Computed values

Formula, Symmetry, System, Functional, Remark, Result
WRu₄, I4/m, -, HSE12s, -, lowest zone-center optical phonon frequency (negative if imaginary) 121.1 cm⁻¹
LaZnAl₂Ge, I4mm, -, r2SCAN+D3(BJ), -, calculated band gap 0.0 eV
EuMg₅, Cmmm, -, LDA+U+SOC, not the ground state, density of electronic states g(E) within roughly 0.2 eV on either side of the Fermi level 0.472 states/eV per atom; maximum local spin moment 6.742 μB; highest atom-resolved orbital moment mL in absolute value 0.027 μB
WAu₇, Fm-3m, -, PET-OMat-S (machine-learned potential), -, bulk modulus 151 GPa
Pb₂CGe, R3m, +0.75% strain applied along the [0001] axis, PBEsol, -, density of electronic states g(E) within roughly 0.2 eV on either side of the Fermi level 0.262 states/eV per atom; average electron speed at the Fermi level 5.767 10⁵ m/s; strain energy 0.441 meV/atom; uniaxial stress (tension positive) 0.622 GPa
HfVO₄, I-4m2, -, PBEsol+DMFT, -, largest long-lived d-shell local moment in the paramagnetic state 0.970 μB; max. instantaneous d moment 1.535 μB
Ba2CaNbS6, C2/m, at 2 GPa, PET-OMat-S (machine-learned potential), -, volume 25 A^3/atom
ordered In₀.₄Ga₀.₆P, Cm, -, SevenNet-0+D3(BJ) (machine-learned potential), -, volume 22 A^3/atom
SeOCl₂, P2₁/m, at 1 GPa, HSE06+D3(BJ), -, calculated minimum direct band gap 4.295 eV; median of the optical transition energies 7.412 eV
Li₃NbO₈, I-42m, -, HSE06, -, volume 11 A^3/atom
BaSrHgGe, P-43m, -, PBEsol, -, ΔHf -0.5 eV/atom
YAlSi₂, P-3m1, -, HSE06, -, ΔHf -0.5 eV/atom
FeSbTe, P2₁/c, -, PBEsol, -, ΔHf -0.2 eV/atom
Li₂PtCl₆, Fm-3m, -, PBEsol, -, "lowest zone-center optical phonon frequency (negative if imaginary) -182.0 cm⁻¹; orientationally averaged electronic relative permittivity εr,∞ 3.794; polarization-averaged long-wavelength refractive index 1.948; birefringence Δn (ne − no) 0.000"
AgCoCu₂Al₆, P3m1, -, LAK, -, density of electronic states g(E) within roughly 0.2 eV on either side of the Fermi level 0.180 states/eV per atom
ordered Mg₀.₅Hg₀.₅SnSb₂, I-4, -, r2SCAN+rVV10, -, ΔHf -0.1 eV/atom